LiPbP3O9 in P-1, No. 2 by r²SCANh (remark: without LO-TO splitting) => highest-frequency Γ mode without LO–TO splitting 1306 cm⁻¹
Mg2GeO4 in Pnma, No. 62 by r²SCAN+U => D_calc 4.04 g/cm³, energy above the convex hull of competing phases 18 meV atom⁻¹; vs observed: density 4.029 g/cm³ (olivine, single crystal, 298 K)
Sm3NiSi2 in Pnma, No. 62, (2 0 1) slab, non-spin-polarized by PBEsol => E_surf 1.20 J/m2
SrZnOTe in P6_3mc, No. 186 by r2SCAN => average volume per atom 23.5 Å³ per atom
rhombohedral LaWN3 by r2SCAN => shear elastic modulus 57 GPa, E 155 GPa
VSbO4 in I41/amd by r²SCAN+rVV10 => calculated minimum direct energy gap 1.55 eV
Sr2MnWO6 in P2_1/c, No. 14 by r²SCAN+U => D_calc 6.53 g/cm³, energy above the convex hull of competing phases -43 meV atom⁻¹; vs observed: Sr2MnWO6 (cubic, (NH4)3FeF6 type, Fm-3m): density 6.59 g/cm³ (calculated from lattice constant)
La2GeSi2 in Cmcm, No. 63 by r2SCAN => average volume per atom 23.9 Å³ per atom